{"formula": "NiAgCu4", "sg": "P-3m1, no. 164", "case": "(10-10) surface plane, 9.0 Å film", "xc": "r2SCAN", "E_vac − E_F [eV]": 4.5}
{"formula": "MnFe2PdNi2", "sg": "P4/mmm, no. 123", "xc": "r2SCAN", "lattice parameter a [Å]": 2.685, "c-axis length [Å]": 10.34, "D_calc [g/cm3]": 8.696, "⟨d_NN⟩ [Å]": 2.537, "minimum atomic pair distance r_min [Å]": 2.509}
{"formula": "Y2Cu3GaGe4", "sg": "C222, no. 21", "case": "point defect Ag_Cu (4-fold site), 1 in 9", "xc": "r2SCAN+SOC", "average DOS within approximately ±0.4 eV of the Fermi level [states/eV per atom]": 0.206}
{"formula": "LaAu6Si2", "sg": "P4/mmm", "case": "In substituting for Si, 1 in 8", "xc": "MS0", "average DOS within approximately ±0.4 eV of the Fermi level [states/eV per atom]": 0.332}
{"formula": "zircon-type HfSiO4", "case": "point defect Cu_Hf, 1 in 8", "xc": "SOGGA", "remark": "doubtful: the cell isn't fully relaxed", "net spin magnetization integrated over the cell [Bohr magnetons]": 2.763, "maximum site-projected spin moment [Bohr magnetons]": 0.878}
{"formula": "MgCd7Te8", "sg": "Cm, no. 8", "case": "point defect As_Te (site 3 of 8), 1 in 24", "xc": "HSE06", "computed largest gap near E_F [eV]": 1.506, "computed HOMO-LUMO gap [eV]": 0.000}
{"formula": "ScZr9In2", "sg": "P4/mmm, no. 123", "case": "point defect Cd_In, 1 in 8", "xc": "PBEsol", "substitution energy E_sub [eV]": 0.6}
{"formula": "Sr2CuO2Cl", "sg": "R-3m", "case": "Br substituting for Cl, 1 in 4", "xc": "PBEsol+U", "computed largest gap near E_F [eV]": 2.947, "computed HOMO-LUMO gap [eV]": 2.947}
{"formula": "SrPb3S4", "sg": "Cmmm, no. 65", "case": "point defect V_Sr⁰, 32-atom cell", "xc": "r2SCAN", "computed largest gap near E_F [eV]": 1.081, "computed HOMO-LUMO gap [eV]": 0.000}
{"formula": "TiW7", "sg": "P4/mmm, no. 123", "case": "point defect V_W⁰ (site 4 of 4), 32-atom cell", "xc": "r2SCAN", "average DOS within approximately ±0.4 eV of the Fermi level [states/eV per atom]": 0.540}
{"formula": "YScSi", "sg": "I4/mmm", "case": "(100) surface, 4.2 Å film", "xc": "r2SCAN", "surface energy γ [J/m2]": 1.3}
{"formula": "PtPd3Ni4", "sg": "C2/m, no. 12", "case": "point defect Zn_Pd (next to 8 Ni and 4 Pd), 1 in 12", "xc": "PBEsol", "remark": "doubtful: it relaxed to a cell whose proportions differ from the given one's by over 8%", "average DOS within approximately ±0.4 eV of the Fermi level [states/eV per atom]": 1.463, "spin polarisation in the vicinity of the Fermi level [%]": -47.31, "net spin magnetization integrated over the cell [Bohr magnetons]": 15.23, "maximum site-projected spin moment [Bohr magnetons]": 0.747}